Simulation summary

According to DFT (r2SCAN), Ga2Ti7O6 (C2/m) has a K_0 of 179 GPa.

According to r²SCAN+rVV10, Na6P4O10·4H2O (P-1) has a K_0 of 44 GPa.

According to DFT (r2SCAN), Li2PO3F (R-3) has a K_0 of 48 GPa.

According to DFT (r2SCAN), Co2HfIn (Fm-3m) has a K_0 of 146 GPa.